First-principles data

Compound; Space group; Theory; Shear modulus of elasticity [GPa]; Young's modulus of elasticity [GPa]
Sr4Zn3Si3O13; P-43n; r2SCAN; 16; 46
CaCoSi2; #11; r2SCAN; 69; 171
Tb6Mg23; Fm-3m; r2SCAN; 23; 58
Mg31Zn8RuO40; #65; r2SCAN; 119; 290
Ti9Si5Te2; #14; r2SCAN; 81; 199
Ag2CdSnSe3S; #8; r²SCAN+rVV10; 12; 33
Ba6Mg2Bi; #189; r²SCAN+rVV10; 7; 18
LiSr2(SO4)2(OH); #1; PBEsol; 25; 63
CrSeS; #74; r2SCAN; 16; 44
Li15MnPO7; #1; r2SCAN; 24; 63
Ba8Sr7Hg(O2)16; #1; r2SCAN; 33; 86
K2Sn2O3; #92; r²SCAN+rVV10; 24; 57
Cs2HgSnS4; P-1; r²SCAN+rVV10; 5; 14
La2Au2Al; Immm; r2SCAN; 18; 49
CoW3N6; #8; r2SCAN; 128; 320
V7Te; Im-3m; r2SCAN; 72; 192
LiBa2WO6; Fm-3m; r2SCAN; 35; 93
metatelluric acid (H2TeO4); #14; r²SCAN+D4; 38; 92
Rh2InBi2; #164; PBEsol; 34; 89
LuCdAsSe; Pnma; r²SCAN+rVV10; 33; 83
Pd8AuZn2; #12; r2SCAN; 47; 129
Mg3Hf4Co4Cu3Sb7; #44; r2SCAN; 69; 173
Ta4CN3; P63/mmc; r2SCAN; 235; 574
Ru4Ga3Ge; #47; r2SCAN; 95; 250
Ca8Ni15SiO24(O2)8; Pm; r²SCAN+U; 39; 103
Mn4GeAs; #99; r2SCAN; 40; 101
HfRu8Si7; #146; r2SCAN; 100; 259
Mg2TaN3; #70; r2SCAN; 151; 363
Y2Ni2S; R-3m; PBEsol; 42; 111
K2HgSe; #225; r²SCAN+rVV10; 13; 34
PaPt2In; #38; r2SCAN; 21; 60
MnPd15PS15; P1; r2SCAN; 31; 86